Computed values

## α-quartz SiO₂ in P3₂21, copper interstitial next to zirconium substituting for silicon, charge +2, spin 1/2, about C1 symmetry, nucleus: Zr with 4 O at 1.88 to 2.06 Å, part of the defect, 3.0 Å from the atom with the most spin
DD-PBE0 on HSE06 geometries results
remark: hardly checked against measurements for such a metal; the isotropic part is numerically unsure by about 3 MHz; the isotropic part lacks core polarization
⁹¹Zr isotropic hyperfine coupling constant: 3.29 MHz

## ordered Hf₀.₅Zr₀.₅O₂ in Pc, hydrogen interstitial next to scandium substituting for hafnium, polar orthorhombic phase, Hf and Zr in alternate (001) planes, charge -1, spin 1/2, about C1 symmetry, nucleus: Zr with 7 O at 2.06 to 2.30 Å, with the most spin
DFT-HSE06 results
remark: hardly checked against measurements for such a metal; this charge is never the stable one; much of the isotropic part may be the PAW potential's error; the isotropic part is numerically unsure by about 3 MHz; the orbital term is left out, and may be large; the isotropic part lacks core polarization
⁹¹Zr isotropic hyperfine coupling constant: 44.7 MHz

## monoclinic ZrO₂ in P2₁/c, scandium substituting for zirconium next to germanium substituting for zirconium, charge 0, spin 1/2, about C1 symmetry, nucleus: Zr with 7 O at 2.04 to 2.32 Å, 3.68 Å from the atom with the most spin
r2SCAN on HSE06 geometries results
remark: a lower, rearranged state exists; the isotropic part is numerically unsure by about 3 MHz; the isotropic part lacks core polarization; in a test radical the isotropic part was over 25% off the all-electron value
⁹¹Zr isotropic hyperfine coupling constant: 3.41 MHz

## wurtzite AlN in P6₃mc, hydrogen interstitial next to zirconium substituting for aluminum, charge -1, spin 1/2, about Cs symmetry, nucleus: Zr with 1 H at 1.85 Å and 5 N at 2.09 to 2.81 Å, part of the defect and with the most spin
r2SCAN on HSE06 geometries results
remark: hardly checked against measurements for such a metal; much of the isotropic part may be the PAW potential's error; the isotropic part is numerically unsure by about 3 MHz; the orbital term is left out, and may be large; the isotropic part lacks core polarization; in a test radical the isotropic part was over 25% off the all-electron value
⁹¹Zr isotropic hyperfine coupling constant: 43.9 MHz

## zircon (ZrSiO₄), yttrium substituting for zirconium, charge 0, spin 1/2, about C1 symmetry, nucleus: Zr with 8 O at 2.06 to 2.31 Å, 2.13 Å from the atom with the most spin
DFT-HSE06 results
remark: the defect's images may have set the spin's place; the isotropic part is numerically unsure by about 3 MHz; the isotropic part lacks core polarization
⁹¹Zr isotropic hyperfine coupling constant: 10.9 MHz

## HfO2 in Pca21, C on O's site next to Zr on Hf's site, charge -1, spin 1/2, on the O site with 4 Hf at a mean 2.18 Å, about C1 symmetry, nucleus: Zr with 6 O at 2.05 to 2.29 Å and 1 C at 2.19 Å, part of the defect, 2.19 Å from the atom with the most spin
PBEsol on HSE06 geometries results
remark: this charge is never the stable one; the isotropic part is numerically unsure by about 3 MHz; the electron may be partly the host's own; the isotropic part lacks core polarization
⁹¹Zr isotropic hyperfine coupling constant: -32.5 MHz

## C in Fd-3m, Zr on C's site, charge +1, spin 1/2, about Cs symmetry, nucleus: Zr with 12 C at 1.90 to 2.65 Å, part of the defect, 1.9 Å from the atom with the most spin
r2SCAN on HSE06 geometries results
remark: the isotropic part is numerically unsure by about 3 MHz; the isotropic part lacks core polarization; in a test radical the isotropic part was over 25% off the all-electron value
⁹¹Zr isotropic hyperfine coupling constant: 10.2 MHz